ωB97M-V//ωB97X-D3(BJ) gives the gas-phase dissociative electron attachment e⁻ + AsH2(SMe) → AsH(SMe)⁻ + H (remark: not checked against measurements) a thermochemical threshold at 0 K of 1.50 eV.
B2GP-PLYP-D3(BJ)//ωB97X-D3(BJ) predicts that the gas-phase ion-pair formation e⁻ + SnH3(OSiMe3) → SnH2(OSiMe3)⁺ (rearranged) + H⁻ + e⁻ (remark: not checked against measurements) has a thermochemical threshold at 0 K of 8.90 eV.
CCSD(T)//ωB97X-D3(BJ) predicts that electron-impact dissociative attachment of SnI4 gas forming SnI3 and I⁻ (remark: not checked against measurements) has a thermochemical threshold at 0 K of -0.69 eV.
PBE0-D3(BJ)//ωB97X-D3(BJ) predicts that the gas-phase DI channel e⁻ + SF3Cl → 2e⁻ + SF2Cl⁺ + F (remark: not checked against measurements) has a thermochemical threshold at 0 K of 11.82 eV.
ωB97M-V//ωB97X-D3(BJ) predicts that the C(OH)⁺ + OH⁻ channel in the electron-impact ion-pair dissociation of gas-phase C(OH)2 (remark: not checked against measurements) has a thermochemical threshold at 0 K of 10.91 eV.
B2GP-PLYP-D3(BJ)//ωB97X-D3(BJ) gives dissociative electron ionisation of an isolated NHF2 molecule giving neutral NF2, H⁺ and 2 outgoing electrons (remark: not checked against measurements) a thermochemical threshold at 0 K of 16.57 eV.
B2GP-PLYP-D3(BJ)//ωB97X-D3(BJ) gives the gas-phase dissociative electron attachment e⁻ + ZnMe(OMe) → Zn(OMe) + CH3⁻ (remark: not checked against measurements) a thermochemical threshold at 0 K of 3.20 eV.
B2GP-PLYP-D3(BJ)//ωB97X-D3(BJ) gives the gas-phase DI channel e⁻ + C2F5I → 2e⁻ + CF3CFI⁺ + F (parent molecule: pentafluoroiodoethane) (remark: this method's mean absolute error is over its lab check's limit) a thermochemical threshold at 0 K of 13.32 eV.
r²SCAN-D4//ωB97X-D3(BJ) gives the gas-phase dissociative electron attachment e⁻ + Mo(NtBu)2H2 → Mo(NtBu)2H + H⁻ (remark: not checked against measurements) a thermochemical threshold at 0 K of 2.36 eV.
r²SCAN-D4//ωB97X-D3(BJ) gives the gas-phase dissociative electron attachment e⁻ + SiClBrI2 → SiClI2⁻ + Br (remark: not checked against measurements) a thermochemical threshold at 0 K of 0.61 eV.
B2GP-PLYP-D3(BJ)//ωB97X-D3(BJ) predicts that the gas-phase dissociative ionization e⁻ + TiCp(OMe)2 → TiCp(OMe) + OCH3⁺ (rearranged) + 2 e⁻ (remark: not checked against measurements) has a thermochemical threshold at 0 K of 11.65 eV.
B2GP-PLYP-D3(BJ)//ωB97X-D3(BJ) gives the gas-phase dissociative electron attachment e⁻ + Hf(iPr)Cl3 → HfCl3⁻ + iPr (remark: not checked against measurements) a thermochemical threshold at 0 K of 1.75 eV.